formula	case	theory	remark	result
isolated slab with 8 metal-atom layers built from bulk ferroelectric Pca21 Hf0.5Zr0.5O2 in the (011) orientation	spontaneous polarization along c, Hf and Zr on alternating atomic planes, 2 F⁻ per 37 Å² added at the positive surface with an equal number of O exchanged for F at the negative one	one-shot HSE06 on r²SCAN+rVV10 orbitals and geometries	not checked against measurements; includes the effect of the field from its faces' net charge; it may have no barrier to the lower form; only metastable	excess energy normalised to surface area, averaged over both sides, taking the crystal and free HF and H2O at 0 K as zero 0.680 J/m^2; excess energy over the bulk monoclinic (P21/c) polymorph and free HF and H2O molecules at 0 K 264.9 meV per cation
a free-standing (110) film of 2 cation layers cut from tetragonal (P42/nmc) ZrO2	indexed on a 3.6 × 3.6 × 5.2 Å cell, in-plane lattice relaxed, with areas as cut, bare	r²SCAN on r²SCAN+rVV10 geometries	not checked against measurements; the film left that phase as it relaxed, and what it became depends on the search	slab energy in excess of the bulk crystal divided by the total area of both surfaces 0.726 J/m^2; total energy relative to the bulk m-phase (P21/c) 678.9 meV per cation; absolute vacuum-level difference between the two surfaces 0.00 eV